According to r²SCAN + T-matrix and Boltzmann transport, the point defect $\mathrm{N_{O}}$ in zinc monoxide (defects of charge -1 at 1×10²⁰ cm⁻³, no scattering by free electrons or holes, mean over crystal directions) (remark: this method missed its lab check on dopants that give free carriers; the defect's scattering is probably a little low) has a phonon thermal conductivity at 300 K with defect-induced force-constant changes but no mass difference of 45.3 W/m-K.
According to r²SCAN + T-matrix and Boltzmann transport, Br on N's site in wurtzite AlN [P63mc] (charge +2, no free-carrier scattering, 1e20 defects/cm³) (remark: this method missed its lab check on dopants that give free carriers; the defect's scattering is probably a little low) has an in-plane (⊥ c) lattice thermal conductivity at 300 K of 126 W/m-K and a lattice thermal conductivity along the c axis at 300 K of 125 W/m-K.
According to PBEsol (partly with r²SCAN force constants) + T-matrix and Boltzmann transport, the point defect $\mathrm{Gd_{C}}$ in 3C-carborundum [F-43m, no. 216] (off-centre Gd configuration with q = +3, phonon–electron scattering omitted) (remark: the same calculation in r2SCAN missed its lab check on dopants that give free carriers; the defect's scattering is probably a little low; may not be converged in the phonon mesh; from a small supercell, whose images affect the defect strongly) has a lattice thermal conductivity at 300 K for a defect concentration of 1 × 10¹⁷ cm⁻³ of 478 W/m-K, a κ$_{lat}$(300 K) at a defect concentration of 1×10¹⁸ cm⁻³ of 445 W/m-K, a κ$_{L}$ at 300 K with 1 × 10¹⁹ defects/cm³ of 305 W/m-K and a 300 K lattice thermal conductivity at a defect density of 1E20 cm-3 of 112 W/m-K.
According to PBEsol (partly with r²SCAN force constants) + T-matrix and Boltzmann transport, the point defect $\mathrm{Si_{Be}}$ in wurtzite beryllium monoxide (charge state +2, free-carrier scattering neglected, defect concentration 1 × 10²⁰ cm⁻³) (remark: the same calculation in r2SCAN missed its lab check on dopants that give free carriers; the defect's scattering is probably a little low; the force constants are rough) has an in-plane (⊥ c) lattice thermal conductivity at 300 K of 206 W/m-K and a lattice thermal conductivity along the c axis at 300 K of 201 W/m-K.